compound; system; theory; remark; result
Pd in place of Ti at the interface of C49-TiSi2(131) on Si(111); 1.3×10¹⁴ per cm²; HSE06; "another sort of site lies lower; a nearly equal site gives another shift; an idealized interface; the same calculation in r2SCAN failed its lab check"; "electron barrier 0.71 eV; hole barrier 0.44 eV"
crystalline ZrC/a-HfSiO4 interface, with 4.5 interfacial O atoms per nm²; -; r²SCAN with HSE06 band edges; "a learned potential made the glass; doubtful"; hole barrier 4.851 eV
β-Al1.25In0.25Ga0.5O3/β-Al1.5In0.5O3 on β-Al1.5In0.5O3(−201); -; a dielectric-dependent hybrid + SOC; this method failed a lab check: barrier for holes; hole barrier from the first layer into the second -0.083 eV
BaZr0.25Sn0.75O3/SrSnO3 on BaZr0.25Sn0.75O3(001); -; a dielectric-dependent hybrid + SOC; -; "hole barrier from the first layer into the second 0.090 eV; theoretical first layer's gap 4.646 eV; theoretical second layer's gap 3.852 eV"
rhombohedral perovskite-type LaAlO3(10−14) with an Al(111) overlayer; -; r²SCAN+rVV10; -; spacing 2.07 Å
Pd3Sn/AlAs(001) Schottky contact; -; r²SCAN with HSE06 band edges; this method failed its lab check; "electron barrier 0.86 eV; hole barrier 1.13 eV"
rock salt-type TiC(110) with an AgMg(110) overlayer; -; r²SCAN+rVV10; -; spacing 1.94 Å
P42/mnm CoGa3(001) on P4/nmm AcOCl(001); -; r²SCAN+rVV10; this method failed a lab check: work of separation; work of separation 0.64 J/m²
O as an interstitial at the interface of C49-TiSi2(010) on Si(001); 0.84×10¹⁴ per cm²; r2SCAN; "another sort of site lies lower; the contact is strongly strained; an idealized interface; this method failed its lab check"; "segregation energy (from the interior of Si) -0.81 eV; segregation energy (from the interior of C49-TiSi2) -3.25 eV"
Nb6C5 on 6H-SiC(0001); -; r²SCAN with HSE06 band edges; this method failed its lab check; "electron barrier 0.30 eV; hole barrier 2.61 eV"
lithium niobate-type LiTaO3(10−10) with a Ni(111) overlayer; -; r²SCAN+rVV10; -; spacing 1.71 Å
crystalline Ni/a-HfO2 interface, with 4.5 interfacial O atoms per nm²; -; r2SCAN; a learned potential made the glass; "work function of the parted electrode 6.080 eV; unrelaxed work of separation 2.130 J/m²"
fcc Pb(100) on top of tetragonal Zr3GeO8(001); -; r²SCAN+rVV10 with HSE06 band edges; this method failed a lab check: a barrier's change between two metals on one substrate; "electron barrier 0.84 eV; hole barrier 4.88 eV"
hexagonal HfB2(10-11)/orthorhombic SiSe2(110); -; r²SCAN+rVV10; -; "shortest distance across 2.03 Å; interface dipole 0.20 eV"
AgNb0.75Sb0.25O3/CaHfO3 heterojunction, strained to SrTiO3 (001); -; a dielectric-dependent hybrid + SOC; this method failed a lab check: barrier for electrons; electron barrier from the first layer into the second 3.256 eV
Al0.9375Ga0.0625As0.875P0.125/GaAs on In0.4375Ga0.5625P(001); -; HSE06 + SOC; -; "electron barrier from the first layer into the second -0.041 eV; hole barrier from the first layer into the second -0.614 eV; theoretical first layer's gap 1.977 eV; theoretical second layer's gap 1.321 eV"
Zn0.9375Cd0.0625S0.375Se0.625/GaAs heterojunction, strained to GaAs (110); -; HSE06 + SOC; -; "hole barrier from the first layer into the second -1.097 eV; theoretical first layer's gap 2.370 eV; theoretical second layer's gap 1.304 eV"
orthorhombic CaAg(001) on top of cubic ZnSe(110); -; r²SCAN+rVV10 with HSE06 band edges; this method failed a lab check: a barrier's change between two metals on one substrate; "electron barrier 0.95 eV; hole barrier 1.39 eV"
cubic CdSe(110) on chalcopyrite CuInTe2(110); -; r²SCAN+rVV10; this method missed its lab check; conduction offset (film less substrate) -0.58 eV
largely disordered RuZr/a-HfSiO4 interface, with 2 interfacial O atoms per nm²; -; r2SCAN; a learned potential made the glass; "work function of the parted electrode 3.565 eV; unrelaxed work of separation 2.524 J/m²"
substitutional Ga on the Si site at the type-A CoSi2/Si(111) interface; 1.95×10¹⁴ cm⁻²; HSE06; "the contact is strongly strained; an idealized interface; the same calculation in r2SCAN failed its lab check"; "energy relative to the main interface site (in place of Si, in the interior of Si) 0.85 eV; energy relative to the main interface site (in place of Si, in the third atomic layer of Si) 0.39 eV; energy relative to the main interface site (in place of Si, in the second atomic layer of Si) 0.00 eV; energy relative to the main interface site (in place of Si, in the first atomic layer of Si) 0.02 eV; energy relative to the main interface site (in place of Si, in the interior of CoSi2) 0.60 eV"
PbSnO3/SrHf0.25Ti0.75O3 on SrHf0.25Ti0.75O3(001); -; a dielectric-dependent hybrid + SOC; -; "hole barrier from the first layer into the second 0.552 eV; theoretical first layer's gap 3.231 eV; theoretical second layer's gap 3.691 eV"
a-Mg0.8Sc0.2O1.1/GaN interface; -; dielectric-dependent PBE0; a learned potential made the glass; theoretical insulator gap 5.826 eV
P63/mmc ScAl3C3(0001) on Cm ScAl3N4(010) [wurtzite (11-20)]; -; r²SCAN+rVV10 with HSE06 band edges; -; "valence offset (film less substrate) 2.76 eV; conduction offset (film less substrate) -1.55 eV"
SrTiO3/PbHf0.5Ti0.5O3 heterojunction, strained to SrTiO3 (001); -; a dielectric-dependent hybrid + SOC; -; "hole barrier from the first layer into the second -0.888 eV; theoretical first layer's gap 3.447 eV; theoretical second layer's gap 3.064 eV"
tetragonal MnGa(001)/orthorhombic Sb2Se3(100); -; r²SCAN+rVV10; this method failed a lab check: work of separation; work of separation 1.79 J/m²
hexagonal SrAgP(0001)/cubic CaF2(111); -; r²SCAN+rVV10; -; "work of separation 0.34 J/m²; shortest distance across 2.47 Å; interface dipole 0.31 eV"
amorphous Hf0.8La0.2O1.9 on GaN; -; r²SCAN with hybrid band edges; a learned potential made the glass; hole barrier 1.144 eV
anti-CdI2-type Ta2C(01−11) with a TiN(001) overlayer; -; r²SCAN+rVV10; -; "work of separation 2.90 J/m²; work of adhesion (at most twice the metal's surface energy) 2.90 J/m²; contact angle 51 degrees; spacing 2.11 Å"
amorphous Si2Y2O7 on InGaAs2; -; r²SCAN with hybrid band edges; "a learned potential made the glass; this method failed its lab check"; "electron barrier 3.57 eV; hole barrier 3.207 eV"
ZrS3/GaSe heterobilayer; -; r²SCAN+rVV10 with HSE06 band edges; -; electron barrier from the lower sheet into the upper -1.253 eV
As in place of Ge or Si at the interface of Si0.5Ge0.5 on Si(110); 1.19×10¹⁴ per cm²; HSE06; the alloy is an ordered stand-in; "energy relative to the main interface site (in place of Si, in the interior of Si) -0.01 eV; energy relative to the main interface site (in place of Si, in the third atomic layer of Si) 0.01 eV; energy relative to the main interface site (in place of Si, in the second atomic layer of Si) 0.00 eV; energy relative to the main interface site (in place of Ge, in the interior of Si0.5Ge0.5) 0.00 eV"